{"formula": "demicheleite-(Br) (BiSBr)", "sg": "Pnma, No. 62", "xc": "DFT-HSE06", "theoretical band-gap energy [eV]": 2.6, "experiment": "optical gap 1.96 eV (optical absorption)"}
{"formula": "monoclinic TlRh2SbO6", "sg": "C2/m, No. 12", "xc": "r2SCAN+rVV10", "theoretical band-gap energy [eV]": 1.8}
{"formula": "monoclinic Cs5Cd2Tl10", "sg": "C2/m, No. 12", "xc": "r2SCAN+rVV10", "average volume per atom [Å³/atom]": 38}
{"formula": "rock salt BaS", "xc": "DFT-PBE", "theoretical lowest direct bandgap [eV]": 2.35, "experiment": "smallest direct gap 3.94 eV (NaCl type, single crystal, 2 K, direct gap at X point)"}
{"formula": "orthorhombic NdZn3", "sg": "Pnma, No. 62", "xc": "DFT-r2SCAN", "formation energy from the elements [eV/atom]": -0.4}
{"formula": "orthorhombic Na2Rh3PdB4", "sg": "C222, No. 21", "xc": "DFT-r2SCAN", "average volume per atom [Å³/atom]": 14}
{"formula": "Mg2GeO3(TeO3)", "sg": "R-3", "xc": "r2SCAN+rVV10", "shear modulus [GPa]": 43, "Young's modulus E [GPa]": 104}
{"formula": "MnV4O5", "sg": "R-3m", "xc": "r2SCAN+U", "volumetric mass density [g/cm^3]": 5.51, "decomposition energy ΔE_d (compound minus competing phases) [meV per atom]": 33}
{"formula": "CuPt-ordered GaAs0.5P0.5", "xc": "DFT-r2SCAN", "net spin moment [μB/atom]": 0.0}
{"formula": "monoclinic LaFeReO6", "sg": "C2/c, No. 15", "xc": "DFT-r2SCAN", "maximum local magnetic moment [Bohr magnetons]": 3.73, "saturation magnetisation μ_0M_s [T]": 0.40, "magnitude of the spin polarisation P at the Fermi energy [%]": 100, "energy change from FM to the most stable non-FM ordering [meV per magnetic atom]": 39.5}
{"formula": "orthorhombic YCo2B6", "sg": "Immm, No. 71", "xc": "DFT-r2SCAN", "average volume per atom [Å³/atom]": 9}
{"formula": "tetragonal LaRhIrSnGe", "sg": "P4/nmm, No. 129", "xc": "DFT-r2SCAN", "shear modulus [GPa]": 47, "Young's modulus E [GPa]": 127}
{"formula": "triclinic TcP4", "sg": "P-1, No. 2", "xc": "DFT-HSE06", "theoretical band-gap energy [eV]": 0.9}
{"formula": "tetragonal ThZnSnO", "sg": "P4/nmm, No. 129", "xc": "DFT-r2SCAN", "volumetric mass density [g/cm^3]": 9.15, "decomposition energy ΔE_d (compound minus competing phases) [meV per atom]": 81, "cohesive energy of the solid [eV/atom]": 5.11, "DOS at E_F [per eV per atom]": 0.08}
{"formula": "orthorhombic LaOS", "sg": "Cmce, No. 64", "xc": "DFT-HSE06", "formation energy from the elements [eV/atom]": -2.8}
{"formula": "triclinic BePdF6", "sg": "P1, No. 1", "xc": "DFT-r2SCAN", "net spin moment [μB/atom]": 0.0}